formula & space group & case & theory & remark & result \\
\hline
trigonal AuBiCuSn & P3m1 & Ga-on-Sn substitution (GaSn), 1/9 substitution & MACE-MPA-0 (machine-learned potential) & - & substitution energy E_sub 0.16 eV \\
rhombohedral AlCu2Ni (11-20) & R-3m & t_film = 5.2 Å & MACE-MPA-0 (machine-learned potential) & - & γ_surf 1.38 J/m² \\
trigonal Mg3STe2 & P3m1 & - & DFT-PBEsol & - & cell length a 4.353 angstrom; lattice parameter c 10.76 angstrom; density ρ 3.386 g/cm3; mean nearest-neighbor separation 2.611 angstrom; shortest interatomic distance 2.439 angstrom \\
monoclinic ordered Mg0.5Cd0.5ClBr & Cm & 2D sheet, 1 ML & PBE+D3(BJ) & - & conduction band minimum below the vacuum level 3.64 eV \\
Mg2GeSiO6 & R3 & neutral Si-on-Ge antisite, 40-atom cell & HSE06@PBE & - & theoretical widest band gap in the vicinity of the Fermi level 6.284 eV; theoretical energy gap between occupied and unoccupied states 6.284 eV \\
MnZnCl4 & C2/m & sheet, 2 layers & vdW-DF & - & ionization potential (IP) 6.41 eV \\
rhombohedral ordered Sc0.75Al0.25N (11-20) & R-3m & t_film = 7.7 Å & DFT-r2SCAN & - & γ_surf 2.93 J/m² \\
monoclinic CuP2 & P21/c & neutral P-site vacancy (VP) (5-fold site), P-rich limit, 24-atom supercell & PET-OMat-S+D3(BJ) (machine-learned potential) & - & energy of formation 2.32 eV \\
rhombohedral SSeW & R3m & 2D sheet, 2 layers thick & DFT-PBE & doubtful & conduction band minimum below the vacuum level 4.56 eV \\
full-Heusler MnNi2Sn (110) & - & t_film = 6.4 Å & DFT-PBE & doubtful: differences from other cells or methods may come from unequal k-meshes, smearings or other settings & maximum local spin moment 3.750 Bohr magnetons \\
trigonal In3P2Sb & P3m1 & - & DFT-r2SCAN & - & cell length a 4.325 angstrom; lattice parameter c 10.65 angstrom \\
trigonal Ba2MnO6Sn & P-3m1 & - & DFT-HSE06 & - & maximum local spin moment 3.050 Bohr magnetons \\